First-principles data

One N2 molecule in a-Sc2O3 (at one cell's bottleneck, in a ring of 4 Sc and 4 O atoms, centred 1.6 Å from the nearest atom of the undisturbed glass, closest contact N to O 2.10 Å, at the transition state) was studied in r²SCAN+rVV10 (remark: a learned potential made the glass; bonds of the glass change; for the intact gas, which may also react with the glass; a lower path may be missing), where its highest harmonic frequency of the guest (host atoms fixed) equals 2190 cm⁻¹, its harmonic vibrational frequency of the guest's 2nd highest mode with the glass atoms frozen equals 460 cm⁻¹, its 3rd highest harmonic frequency of the guest (host atoms fixed) equals 450 cm⁻¹, its 4th highest harmonic vibrational wavenumber of the guest in the rigid glass equals 360 cm⁻¹ and its 5th highest harmonic vibrational wavenumber of the guest in the rigid glass equals 290 cm⁻¹.
One He atom in amorphous As2Se3 (at one cell's lowest site, centred 3.2 Å from the nearest atom of the undisturbed glass, closest contact He to As 3.24 Å, at rest) was studied in r²SCAN+rVV10 (remark: a learned potential made the glass), where its highest harmonic frequency of the guest (host atoms fixed) equals 150 cm⁻¹ and its harmonic vibrational frequency of the guest's 2nd highest mode with the glass atoms frozen equals 80 cm⁻¹.
One H2 molecule in a-ZrSiO4 (at one cell's bottleneck, in a ring of 3 Zr, 3 Si and 6 O atoms, centred 1.27 Å from the nearest atom of the undisturbed glass, closest contact H to O 1.94 Å, at the transition state) was studied in r²SCAN+rVV10 (remark: a learned potential made the glass; bonds of the glass change), where its highest harmonic frequency of the guest (host atoms fixed) equals 4290 cm⁻¹, its harmonic vibrational frequency of the guest's 2nd highest mode with the glass atoms frozen equals 830 cm⁻¹, its 3rd highest harmonic frequency of the guest (host atoms fixed) equals 620 cm⁻¹, its 4th highest harmonic vibrational wavenumber of the guest in the rigid glass equals 510 cm⁻¹ and its 5th highest harmonic vibrational wavenumber of the guest in the rigid glass equals 340 cm⁻¹.
Within r²SCAN+rVV10, one N2 molecule in a-MgAl2O4 (most stable site in a single supercell, center 2.23 Å from the nearest unperturbed host atom, shortest guest–host distance d(N–O) = 2.39 Å, static) (remark: a learned potential made the glass; bonds of the glass change) is found to have a highest harmonic frequency of the guest (host atoms fixed) of 2410 cm⁻¹, a harmonic vibrational frequency of the guest's 2nd highest mode with the glass atoms frozen of 380 cm⁻¹, a 3rd highest harmonic frequency of the guest (host atoms fixed) of 300 cm⁻¹, a 4th highest harmonic vibrational wavenumber of the guest in the rigid glass of 290 cm⁻¹, a 5th highest harmonic vibrational wavenumber of the guest in the rigid glass of 240 cm⁻¹ and a 6th highest harmonic vibrational wavenumber of the guest in the rigid glass of 180 cm⁻¹.
Within r²SCAN+rVV10, one CH4 molecule in a-GeSe2 (most stable site in a single supercell, center 3.43 Å from the nearest unperturbed host atom, shortest guest–host distance d(H–Se) = 2.87 Å, static) (remark: a learned potential made the glass) is found to have a 13th highest harmonic vibrational wavenumber of the guest in the rigid glass of 110 cm⁻¹ and a 14th highest harmonic vibrational wavenumber of the guest in the rigid glass of 90 cm⁻¹.
One Kr atom in a-La2Si2O7 (most stable site in a single supercell, center 2.25 Å from the nearest unperturbed host atom, shortest guest–host distance d(Kr–O) = 2.88 Å, static) was studied in r²SCAN+rVV10 (remark: a learned potential made the glass; bonds of the glass change), where its highest harmonic frequency of the guest (host atoms fixed) equals 130 cm⁻¹, its harmonic vibrational frequency of the guest's 2nd highest mode with the glass atoms frozen equals 110 cm⁻¹ and its 3rd highest harmonic frequency of the guest (host atoms fixed) equals 50 cm⁻¹.
Within r²SCAN+rVV10, one Ar atom in a-TiSi2O6 (at one cell's bottleneck, in a ring of 3 Ti, 4 Si and 7 O atoms, centred 2.19 Å from the nearest atom of the undisturbed glass, closest contact Ar to O 2.59 Å, at the transition state) (remark: a learned potential made the glass) is found to have a highest harmonic frequency of the guest (host atoms fixed) of 260 cm⁻¹ and a harmonic vibrational frequency of the guest's 2nd highest mode with the glass atoms frozen of 190 cm⁻¹.
One NH3 molecule in borosilicate glass with four B to 15 Si (modelled as Si30B8O72) (at one cell's bottleneck, in a ring of 7 Si and 7 O atoms, centred 1.85 Å from the nearest atom of the undisturbed glass, closest contact H to O 2.01 Å, at the transition state) was studied in r²SCAN+rVV10 (remark: the glass is a bond-switching model; a lower path may be missing), where its 7th highest harmonic vibrational wavenumber of the guest in the rigid glass equals 600 cm⁻¹, its 8th highest harmonic vibrational wavenumber of the guest in the rigid glass equals 450 cm⁻¹, its 9th highest harmonic vibrational wavenumber of the guest in the rigid glass equals 320 cm⁻¹, its 10th highest harmonic vibrational wavenumber of the guest in the rigid glass equals 300 cm⁻¹ and its 11th highest harmonic vibrational wavenumber of the guest in the rigid glass equals 180 cm⁻¹.
Within r²SCAN+rVV10, one Cl2 molecule in organosilicate glass (SiCOH) with CH3/Si = 1 (Si22C22O33H66 model) (at the saddle point of the hop through one cell's limiting aperture, centered 1.17 Å from the closest atom of the undeformed glass, nearest contact Cl–H 2.51 Å) (remark: the glass is a bond-switching model; for the intact gas, which may also react with the glass; one of the path's saddles is unconfirmed, so the barrier may be too low; the top is approximate, as no saddle converged) is found to have a highest harmonic frequency of the guest (host atoms fixed) of 530 cm⁻¹, a harmonic vibrational frequency of the guest's 2nd highest mode with the glass atoms frozen of 150 cm⁻¹, a 3rd highest harmonic frequency of the guest (host atoms fixed) of 110 cm⁻¹, a 4th highest harmonic vibrational wavenumber of the guest in the rigid glass of 100 cm⁻¹ and a 5th highest harmonic vibrational wavenumber of the guest in the rigid glass of 70 cm⁻¹.
One Kr atom in Si36F8O68 model of FSG (SiOF) containing 7 atom % F (at one cell's bottleneck, in a ring of 10 Si and 10 O atoms, centred 1.65 Å from the nearest atom of the undisturbed glass, closest contact Kr to F 2.71 Å, at the transition state) was studied in r²SCAN+rVV10 (remark: the glass is a bond-switching model), where its highest harmonic frequency of the guest (host atoms fixed) equals 170 cm⁻¹ and its harmonic vibrational frequency of the guest's 2nd highest mode with the glass atoms frozen equals 100 cm⁻¹.